[PBEsol] GeSb2S4 (I-4m2): formation enthalpy = -0.20 eV per atom
[PBE] ZnSiN2 (R3m): average electron effective mass = 0.23 m_e